Crystal; System; Functional; Remark; Reactant adsorption energy (negative if bound) [eV]; net energy change from isolated reactants to isolated products [eV]; Overall reaction energy at the most favourable site found (isolated reactants → isolated products) [eV]; Energy of reaction with all products still adsorbed, relative to the isolated reactants [eV]; Volatile by-product desorption energy [eV]
α-cristobalite SiO2(101) surface with 4.9 single silanol groups/nm²; "reaction O-SnBr3* + NH3 → O-SnBr2(NH2)* + HBr (co-reactant's ligand exchange; following O-H* + SnBr4 → O-SnBr3* + HBr; the grafted Sn is bonded to one O of the surface), calculated in a cell of 1.63 square nanometers"; RPBE//r2SCAN+rVV10; not checked against measurements; -0.62; 0.74; 0.69; 0.69; 0.06